Simulation summary

Compound; Space group; Theory; ΔHf [eV per atom]; experiment
NbNi2Be2; I4/mmm; DFT (r2SCAN); -0.23; -
Mn2RbF8; P2/m; r²SCAN+U; -2.77; -
CrF3; Pnma; r²SCAN+U; -3.04; CrF3 (R-3c): formation enthalpy = -1112 kJ/mol, or -2.881 eV/atom (298 K)
AgNiZr4; I422; DFT (r2SCAN); -0.10; -
ScPdIn; P-62m; DFT (r2SCAN); -0.81; -
Na2CuTaSe4; Pma2; hybrid DFT (HSE06); -0.95; -
TlRbBr4; I41/a; r²SCAN+rVV10; -1.08; -
CrFe2Mn3O8; R3m; r²SCAN+U; -1.87; -
Eu2ZnH4I2; C2; DFT (r2SCAN); -0.85; -
AgLiTe; P4/nmm; HSEsol; -0.66; -
Er2RhIr; P4/mmm; DFT (r2SCAN); -1.01; -
Au2HgSe2; C2/m; r²SCAN+rVV10; -0.10; -
cubic NiP2; Pa-3; DFT (r2SCAN); -0.43; NiP2 (C2/c): formation enthalpy = -30.9 kcal/mol (298 K)
VTiBa2O6; I4mm; r²SCAN+U; -3.14; -
Ti2BO4; Fd-3m; DFT (PBE); -2.52; -
wurtzite-derived Mg2SbN3; Cmc21; r²SCANh; -0.53; -